DFT results

hydroxylated wurtzite ZnO(0001) surface with 5.6 OH per nm² in bridge sites, Zn atom (in HOZn; bonded to O, and to 2 O of the surface) of the adsorbed product of the step O-ZnMe* + H2O → O-Zn(OH)* + CH4 (earlier: ZnMe2 binds at O-H and loses Me as CH4), coverage 0.92 per nm²
functional: r2SCAN ΔSCF on r2SCAN+rVV10 geometries
remark: its lab check passed, but had no case like this; the slab has an unscreened polarization field; the slab's own field lowers the top's lines by roughly 0.2 eV against the substrate's; its calibration, in a metal, may not carry over; the product may have lower forms
Zn 2p3/2 core-level binding energy (CLBE, from the surface's pre-adsorption vacuum level, aligned to one measured peak): 1025.14 eV